Computed values

dithulium trisulfide (Tm$_{2}$S$_{3}$) (space group Pnma, #62) by DFT-r2SCAN => electron mass (along b) 0.35 m_e, electron mass (along c) 0.48 m_e, electron mass (along a) 0.57 m_e
Rh1 S4 Sb1 (space group C2/m, #12) by r2SCAN+rVV10 => electron mass (normal to the ab plane) 1.7 m_e, electron mass (along b) 2.3 m_e, electron mass (along a) 6.2 m_e
zinc metagermanate (ZnGeO$_{3}$) (space group Amm2, #38) by DFT-r2SCAN => electron mass (along a) 0.29 m_e, electron mass (along b) 0.37 m_e, electron mass (along c) 0.38 m_e
Eu1 O6 Sr2 Ta1 (space group R-3, #148) by DFT-r2SCAN => electron mass (in the ab plane) 7.3 m_e, electron mass (along c) 8.5 m_e
C$_{2}$H$_{7}$O$_{2}$N$_{3}$ (space group P-1, #2) by r2SCAN+rVV10 => electron mass (at 12° from [111]) 2.3 m_e, electron mass (at 27° from [10−1]) 3.1 m_e, electron mass (at 13° from b) 10 m_e
K2PbSnCl6 (space group R3) by r2SCAN+rVV10 => electron mass (in the ab plane) 1.4 m_e, electron mass (along c) 1.4 m_e
Na5SiAs3 (space group P21/c) by DFT-r2SCAN => electron mass (along b) 0.57 m_e, electron mass (normal to the ab plane) 0.63 m_e, electron mass (along a) 1.9 m_e
InAlSeS2 (space group Cmc21) by r2SCAN+rVV10 => electron mass (along a) 0.30 m_e, electron mass (along b) 0.33 m_e, electron mass (along c) 0.35 m_e
RbTl2AuO2 (space group Pnnm) by r2SCAN+rVV10 => electron mass (along a) 0.47 m_e, electron mass (along b) 0.49 m_e, electron mass (along c) 1.2 m_e
Cs4 F7 Mo1 (space group C2/m, #12) by r2SCAN+U => electron mass (along b) 0.36 m_e
Ba1 Li3 N3 Tc1 (space group R-3, #148) by DFT-r2SCAN => electron mass (in the ab plane) 1.4 m_e, electron mass (along c) 1.8 m_e
Co1 Cr2 O6 Ti1 (space group R3, #146) by r2SCAN+U => electron mass (in the ab plane) 7.2 m_e, electron mass (along c) 5.1 m_e
PbGe2I6 (space group R-3m) by r2SCAN+rVV10 => electron mass (in the ab plane) 0.26 m_e, electron mass (along c) 28 m_e
C10H11Cl4GaN2 (space group Cmc21) by r2SCAN+rVV10 => electron mass (along b) 27 m_e, electron mass (along a) 34 m_e
GdInTeSe (space group R3m) by r2SCAN+rVV10 => electron mass (in the ab plane) 0.84 m_e, electron mass (along c) 3.2 m_e
C$_{14}$H$_{2}$F$_{10}$N$_{2}$ (space group P2$_{1}$/c, #14) by r2SCAN+rVV10 => electron mass (along a) 1.0 m_e, electron mass (along b) 16 m_e
triclinic UH₁₂C₈O₆ (space group P1̄) by r2SCAN+rVV10 => electron mass (along a) 16 m_e
Co3 Cu1 O16 P4 (space group Pm, #6) by r2SCAN+U => electron mass (along b) 0.53 m_e, electron mass (along [101]) 5.3 m_e, electron mass (at 26° from a) 32 m_e
Fe1 Pa2 S6 (space group P2$_{1}$/c, #14) by DFT-r2SCAN => electron mass (at 7° from a) 4.4 m_e, electron mass (along b) 5.1 m_e, electron mass (at 7° from the normal to the ab plane) 17 m_e
S4 V1 Y1 (space group P-1, #2) by r2SCAN+rVV10 => electron mass (at 2° from b) 1.1 m_e, electron mass (at 2° from the normal to the bc plane) 2.8 m_e
Cs1 I4 Rb1 Sr1 (space group I4mm, #107) by r2SCAN+rVV10 => electron mass (in the ab plane) 0.38 m_e, electron mass (along c) 0.57 m_e
Ag1 Cl6 Cr1 Sn1 (space group P312, #149) by r2SCAN+U+rVV10 => electron mass (in the ab plane) 2.3 m_e, electron mass (along c) 1.5 m_e
Am1 K5 O5 (space group C2/m, #12) by DFT-r2SCAN => electron mass (along b) 1.5 m_e
K2TlNiF6 (space group R-3) by r2SCAN+U => electron mass (in the ab plane) 1.0 m_e, electron mass (along c) 3.3 m_e